| Compound | System | Functional | Remark | Result |
|---|---|---|---|---|
| amorphous In-Ga-Zn oxide (In:Ga:Zn = 1:2:1) | In atom (with a share of the trapped electrons; neighbours O at 2.17, 2.22, 2.35 and 2.37 Å; nearest metal Ga at 2.65 Å; 4.55 Å from the defect) at interstitial H (charge -1; as a hydroxyl; nearest metals Ga at 2.3 Å, Zn at 2.3 Å, In at 2.6 Å, Ga at 2.8 Å and Ga at 3.0 Å) | DFT (r2SCAN) | such values missed their lab check, which had only other elements; a learned potential made the glass; it may ionize in a larger cell; metals trap two of the electrons, and in HSE06 such forms are almost never as stable as charge +1 | ¹¹⁵In nuclear quadrupole coupling constant (C_Q) -371 MHz; EFG asymmetry parameter η 0.26 |
| a-SiO<sub>2</sub> (4.1 OH/nm²) | reaction O-H* + Mo(NtBu)2(NMe2)2 → O-Mo(NtBu)2(NMe2)* + HNMe2 (Mo(NtBu)2(NMe2)2 = bis(tert-butylimido)bis(dimethylamido)molybdenum) at a full inhibitor layer of (dimethylamino)trimethylsilane (bound by SiMe3(NMe2) + H* → SiC3H9* + C2H7N; 2.8 per nm²), 1.45 nm² cell | optB88-vdW//r²SCAN+rVV10 | not checked against measurements; one patch of a glass that a learned potential made; the slab has a lower form | transition-state energy relative to the separated reactants 1.11 eV; activation energy E<sub>a</sub> referenced to the adsorbed state 2.12 eV; reaction energy to the adsorbed products, relative to the separated reactants 1.11 eV; reaction energy from the separated reactants to the separated products 0.75 eV |